DFT results

formula, symmetry, case, method, volume [Å³/atom]
BaHOI, No. 186, at 1.5 GPa, r2SCAN meta-GGA, 25.3
Hg4STe3, No. 38, -, PET-OMAD-S (machine-learned potential), 32.2
CuAuMg2, No. 225, -, EAM (force field), 18.3
Nb3Ta3S4, No. 38, -, r2SCAN+rVV10+SOC, 17.6
HgMgGe2As4, No. 82, uniaxial strain ε = +2.4% along [001], BEEF-vdW, 26.7
In5GaP4As2, P3m1, -, DFT (PBEsol), 25.4
Ga2Au3B, No. 25, -, PET-OMat-S (machine-learned potential), 17.1
TiHfO4, No. 141, -, DFT (PBEsol), 12.0